crystal; space group; case; functional; result; experimental value
α-BiB₃O₆; C2, monoclinic; -; r²SCAN; enthalpy of formation -2.29 eV per atom; -
Mg-Ga compound MgGa; I4₁/a, tetragonal; (100) face, different surface termination; r²SCAN; work function 4.11 eV; -
lithium calcium antimonide LiCaSb; Pnma, orthorhombic; -; HSE; calculated minimum vertical gap between the valence and conduction bands 1.22 eV; -
sodium gallium tin sulfide NaGaSnS₄; I-4, tetragonal; -; r²SCAN; "ρ 3.14 g cm⁻³; decomposition energy ΔEd (compound minus competing phases) 34 meV per atom; cohesive energy Ec 3.54 eV per atom"; NaGaSnS4 (cubic): density = 3.069 g/cm³ (X-ray density)